First-principles data

La2Au (space group Pnnm), on the lattice of La2Ir
functional: BLYP
computed band-gap energy: 0.00 eV